According to LDA, rhombohedral ordered AlP0.5As0.5(11-20) (space group R-3m, rhombohedral) (t_film = 9.0 Å) has an electronic DOS in a window of about ±0.2 eV centered on the Fermi energy of 0.163 states/eV per atom.
At the HSE06 level, orthorhombic BaRbBr3(100) (space group Pmmn, orthorhombic) (t_film = 4.9 Å) shows a calculated Eg of 5.15 eV.
According to r2SCAN+rVV10, monoclinic CrMnF5 (space group C2/c, monoclinic) has a calculated largest gap near EF of 1.684 eV and a calculated highest occupied to lowest unoccupied eigenvalue gap of 1.684 eV.
According to r2SCAN, monoclinic V2PtS6 (space group C2/m, monoclinic) has an electronic DOS in a window of about ±0.2 eV centered on the Fermi energy of 0.177 states/eV per atom.